{"compound": "non-crystalline Ga-Zn oxide of metal composition Ga:Zn = 1:1", "system": "O atom (bonded to 2 Ga and 1 Zn; 3.19 Å from the defect) at an O vacancy (charge +2; the missing O was bonded to 2 Ga and 1 Zn; nearest metals Ga at 2.0 Å, Ga at 2.4 Å, Zn at 2.7 Å, Ga at 3.5 Å and Ga at 3.7 Å)", "method": "HSE06 on r2SCAN geometries", "remark": "such values missed their lab check; a learned potential made the glass", "¹⁷O QCC (C_Q) [MHz]": 6.31}
{"compound": "non-crystalline In-Ga oxide of metal composition In:Ga = 3:1", "system": "O atom (bonded to 2 In and 1 Ga; 2.86 Å from the defect) at an O vacancy (charge +2; the missing O was bonded to 3 In; nearest metals In at 2.5 Å, In at 2.6 Å, In at 2.9 Å, Ga at 3.1 Å and In at 3.2 Å)", "method": "LAK on r2SCAN geometries", "remark": "such values missed their lab check; a learned potential made the glass; includes a lasting rearrangement of the glass", "¹⁷O QCC (C_Q) [MHz]": 5.97}
{"compound": "amorphous 2:3:1 indium-gallium-zinc oxide", "system": "O atom (bonded to 2 In and 1 Zn; 3.47 Å from the defect) at interstitial H (charge +1; as a hydroxyl; nearest metals Zn at 2.3 Å, Ga at 2.6 Å, In at 2.6 Å, In at 2.7 Å and Ga at 2.9 Å)", "method": "r²SCAN", "remark": "such values missed their lab check; a learned potential made the glass", "¹⁷O QCC (C_Q) [MHz]": -2.44, "EFG asymmetry parameter η": 0.59}
{"compound": "non-crystalline In-Zn oxide of metal composition In:Zn = 2:1", "system": "O atom (bonded to 4 In; 3.82 Å from the defect) at interstitial H (charge +1; as a hydroxyl; nearest metals In at 2.6 Å, In at 2.6 Å, In at 2.9 Å, In at 3.4 Å and In at 3.5 Å)", "method": "HSE06 on r2SCAN geometries", "remark": "such values missed their lab check; a learned potential made the glass", "¹⁷O QCC (C_Q) [MHz]": -2.04}
{"compound": "amorphous 3:1:1 indium-gallium-zinc oxide", "system": "O atom (bonded to 2 In and 1 Zn; 3.30 Å from the defect) at interstitial H (charge -1; as H on metal; nearest metals In at 1.8 Å, In at 1.9 Å, In at 3.1 Å, In at 3.3 Å and Ga at 3.4 Å)", "method": "r²SCAN", "remark": "such values missed their lab check; a learned potential made the glass; usually not the lowest form at this charge", "¹⁷O QCC (C_Q) [MHz]": 3.34, "EFG asymmetry parameter η": 0.24}
{"compound": "amorphous Ga2O3", "system": "O atom (bonded to 3 Ga; 3.68 Å from the defect) at an O vacancy holding one H (charge -1; as H on metal; the missing O was bonded to 3 Ga; nearest metals Ga at 1.4 Å, Ga at 1.5 Å, Ga at 2.6 Å, Ga at 2.8 Å and Ga at 3.4 Å)", "method": "LAK on r2SCAN geometries", "remark": "such values missed their lab check; a learned potential made the glass; the structure isn't a minimum in HSE06; metals trap two of the electrons", "¹⁷O QCC (C_Q) [MHz]": 3.71}
{"compound": "amorphous 1:4:1 indium-gallium-zinc oxide", "system": "O atom (bonded to 1 In, 1 Ga and 1 Zn; 2.55 Å from the defect) at interstitial H (charge +1; as a hydroxyl; nearest metals Ga at 2.3 Å, Zn at 2.4 Å, Zn at 2.4 Å, Ga at 2.7 Å and Ga at 3.0 Å)", "method": "r²SCAN", "remark": "such values missed their lab check; a learned potential made the glass", "¹⁷O QCC (C_Q) [MHz]": 5.51, "EFG asymmetry parameter η": 0.73}
{"compound": "non-crystalline In-Ga oxide of metal composition In:Ga = 1:2", "system": "O atom (bonded to 2 In and 1 Ga; 2.99 Å from the defect) at an O vacancy (charge +2; the missing O was bonded to 3 In and 1 Ga; nearest metals Ga at 2.3 Å, In at 2.3 Å, In at 2.4 Å, In at 2.7 Å and Ga at 2.9 Å)", "method": "HSE06 on r2SCAN geometries", "remark": "such values missed their lab check; a learned potential made the glass", "¹⁷O QCC (C_Q) [MHz]": 5.53}
{"compound": "amorphous In-Zn oxide (In:Zn = 1:5)", "system": "O atom (bonded to 1 In and 3 Zn; to 2 In and 2 Zn without the defect; 3.31 Å from the defect) at an O vacancy (charge 0; the missing O was bonded to 1 In and 3 Zn; nearest metals Zn at 1.7 Å, Zn at 1.9 Å, Zn at 2.0 Å, In at 2.6 Å and Zn at 3.1 Å)", "method": "LAK on r2SCAN geometries", "remark": "such values missed their lab check; a learned potential made the glass; it may ionize in a larger cell", "¹⁷O QCC (C_Q) [MHz]": 1.62}
{"compound": "non-crystalline In-Ga oxide of metal composition In:Ga = 1:5", "system": "O atom (bonded to 1 In and 2 Ga; 3.23 Å from the defect) at an O vacancy (charge 0; the missing O was bonded to 2 In and 2 Ga; nearest metals Ga at 1.0 Å, Ga at 2.2 Å, In at 2.2 Å, In at 2.8 Å and Ga at 3.2 Å)", "method": "HSE06 on r2SCAN geometries", "remark": "such values missed their lab check; a learned potential made the glass", "¹⁷O QCC (C_Q) [MHz]": 5.96}
{"compound": "amorphous 1:1:2 indium-gallium-zinc oxide", "system": "O atom (bonded to 1 In and 3 Zn; to 1 In and 2 Zn without the defect; 3.88 Å from the defect) at an O vacancy (charge +2; the missing O was bonded to 1 In and 2 Zn; nearest metals Zn at 2.0 Å, Zn at 2.4 Å, In at 2.7 Å, Ga at 3.1 Å and Ga at 3.5 Å)", "method": "r²SCAN", "remark": "such values missed their lab check; a learned potential made the glass", "¹⁷O QCC (C_Q) [MHz]": -3.83, "EFG asymmetry parameter η": 0.88}
{"compound": "amorphous Ga-Zn oxide (Ga:Zn = 1:2)", "system": "O atom (bonded to 4 Zn at 1.96 to 2.09 Å), defect-free, quenched sample 3", "method": "HSE06 on r2SCAN geometries", "remark": "such values missed their lab check; a learned potential made the glass", "¹⁷O QCC (C_Q) [MHz]": -1.70}
{"compound": "non-crystalline In-Zn oxide of metal composition In:Zn = 1:2", "system": "O atom (bonded to 1 In and 3 Zn; 3.66 Å from the defect) at interstitial H (charge +1; as a hydroxyl; nearest metals Zn at 2.2 Å, In at 2.5 Å, In at 2.7 Å, Zn at 2.8 Å and Zn at 2.9 Å)", "method": "HSE06 on r2SCAN geometries", "remark": "such values missed their lab check; a learned potential made the glass", "¹⁷O QCC (C_Q) [MHz]": -2.20}
{"compound": "low-density amorphous InGaZnO4 (4.75 g/cm³)", "system": "O atom (bonded to 1 In, 1 Ga and 1 Zn; 2.97 Å from the defect) at an O vacancy (charge +2; the missing O was bonded to 1 In, 1 Ga and 2 Zn; nearest metals Zn at 1.9 Å, Ga at 2.2 Å, In at 2.6 Å, Zn at 2.7 Å and Zn at 3.0 Å)", "method": "HSE06 on r2SCAN geometries", "remark": "such values missed their lab check; a learned potential made the glass; includes a lasting rearrangement of the glass", "¹⁷O QCC (C_Q) [MHz]": 5.29}
{"compound": "amorphous 3:2:1 indium-gallium-zinc oxide", "system": "O atom (bonded to 2 In and 1 Zn at 1.93 to 2.14 Å), defect-free quenched configuration #8", "method": "HSE06 on r2SCAN geometries", "remark": "such values missed their lab check; a learned potential made the glass", "¹⁷O QCC (C_Q) [MHz]": 4.12}
{"compound": "non-crystalline Ga-Zn oxide of metal composition Ga:Zn = 5:1", "system": "O atom (bonded to 3 Ga; 2.62 Å from the defect) at interstitial H (charge +1; as a hydroxyl; nearest metals Ga at 2.3 Å, Ga at 2.5 Å, Zn at 2.6 Å, Ga at 2.6 Å and Zn at 3.1 Å)", "method": "HSE06 on r2SCAN geometries", "remark": "such values missed their lab check; a learned potential made the glass", "¹⁷O QCC (C_Q) [MHz]": 6.59}
{"compound": "non-crystalline In-Ga oxide of metal composition In:Ga = 1:1", "system": "O atom (bonded to 3 Ga; 3.08 Å from the defect) at interstitial H (charge -1; as H on metal; nearest metals In at 1.8 Å, In at 2.1 Å, In at 3.1 Å, Ga at 3.3 Å and Ga at 3.3 Å)", "method": "r²SCAN", "remark": "such values missed their lab check; a learned potential made the glass; usually not the lowest form at this charge; includes a lasting rearrangement of the glass", "¹⁷O QCC (C_Q) [MHz]": 5.41, "EFG asymmetry parameter η": 0.62}
{"compound": "amorphous In-Zn oxide (In:Zn = 1:1)", "system": "O atom (bonded to 3 In and 1 Zn; 3.04 Å from the defect) at interstitial H (charge +1; as a hydroxyl; nearest metals In at 2.6 Å, In at 2.7 Å, In at 2.7 Å, In at 2.8 Å and In at 2.9 Å)", "method": "r²SCAN", "remark": "such values missed their lab check; a learned potential made the glass", "¹⁷O QCC (C_Q) [MHz]": 4.30, "EFG asymmetry parameter η": 0.76}
{"compound": "non-crystalline In-Zn oxide of metal composition In:Zn = 5:1", "system": "O atom (bonded to 4 In; 3.20 Å from the defect) at an O vacancy holding two H (charge +2; as one H on metal and a hydroxyl; the missing O was bonded to 2 In and 1 Zn; nearest metals Zn at 1.9 Å, In at 2.3 Å, In at 2.5 Å, Zn at 2.7 Å and In at 3.4 Å)", "method": "LAK on r2SCAN geometries", "remark": "such values missed their lab check; a learned potential made the glass", "¹⁷O QCC (C_Q) [MHz]": 2.30}
{"compound": "amorphous 2:1:3 indium-gallium-zinc oxide", "system": "O atom (bonded to 2 In and 1 Zn; 3.58 Å from the defect) at an O vacancy (charge 0; the missing O was bonded to 2 In and 1 Zn; nearest metals In at 1.7 Å, In at 2.2 Å, Zn at 2.4 Å, In at 3.0 Å and In at 3.1 Å)", "method": "r²SCAN", "remark": "such values missed their lab check; a learned potential made the glass", "¹⁷O QCC (C_Q) [MHz]": 4.42, "EFG asymmetry parameter η": 0.63}
{"compound": "amorphous 10:1:1 indium-gallium-zinc oxide", "system": "O atom (bonded to 2 In and 1 Zn at 1.90 to 2.12 Å), defect-free quenched configuration #7", "method": "HSE06 on r2SCAN geometries", "remark": "such values missed their lab check; a learned potential made the glass", "¹⁷O QCC (C_Q) [MHz]": 4.47}
{"compound": "non-crystalline Ga-Zn oxide of metal composition Ga:Zn = 2:1", "system": "O atom (bonded to 2 Ga and 1 Zn; 2.64 Å from the defect) at interstitial H (charge -1; as H on metal; nearest metals Ga at 1.7 Å, Zn at 1.8 Å, Ga at 2.2 Å, Zn at 3.0 Å and Ga at 3.1 Å)", "method": "r²SCAN", "remark": "such values missed their lab check; a learned potential made the glass; usually not the lowest form at this charge", "¹⁷O QCC (C_Q) [MHz]": 5.17, "EFG asymmetry parameter η": 0.42}
{"compound": "amorphous In-Ga oxide (In:Ga = 2:1)", "system": "O atom (bonded to 3 Ga; 2.70 Å from the defect) at an O vacancy holding one H (charge +1; as H on metal; the missing O was bonded to 2 In and 2 Ga; nearest metals Ga at 1.8 Å, Ga at 2.6 Å, In at 2.7 Å, Ga at 3.5 Å and Ga at 3.5 Å)", "method": "r²SCAN", "remark": "such values missed their lab check; a learned potential made the glass; includes a lasting rearrangement of the glass", "¹⁷O QCC (C_Q) [MHz]": 5.06, "EFG asymmetry parameter η": 0.47}
{"compound": "amorphous In2O3", "system": "O atom (bonded to 3 In; 3.09 Å from the defect) at an O vacancy (charge 0; the missing O was bonded to 4 In; nearest metals In at 2.0 Å, In at 2.2 Å, In at 2.5 Å, In at 2.5 Å and In at 3.4 Å)", "method": "LAK on r2SCAN geometries", "remark": "such values missed their lab check; a learned potential made the glass; it may ionize in a larger cell", "¹⁷O QCC (C_Q) [MHz]": 5.21}
{"compound": "amorphous 1:2:1 indium-gallium-zinc oxide", "system": "O atom (bonded to 2 In and 1 Ga; 2.64 Å from the defect) at an O vacancy holding one H (charge +1; as H on metal; the missing O was bonded to 1 In and 2 Ga; nearest metals Ga at 1.8 Å, In at 2.3 Å, Zn at 2.8 Å, Zn at 2.8 Å and Zn at 3.1 Å)", "method": "HSE06 on r2SCAN geometries", "remark": "such values missed their lab check; a learned potential made the glass", "¹⁷O QCC (C_Q) [MHz]": 6.27}
{"compound": "amorphous 4:1:1 indium-gallium-zinc oxide", "system": "O atom (bonded to 2 In, 1 Ga and 1 Zn; 2.92 Å from the defect) at interstitial H (charge -1; as a hydroxyl; nearest metals Zn at 2.4 Å, In at 2.5 Å, Zn at 2.7 Å, In at 2.8 Å and In at 3.0 Å)", "method": "LAK on r2SCAN geometries", "remark": "such values missed their lab check; a learned potential made the glass; it may ionize in a larger cell; metals trap two of the electrons, and in HSE06 such forms are almost never as stable as charge +1", "¹⁷O QCC (C_Q) [MHz]": -2.28}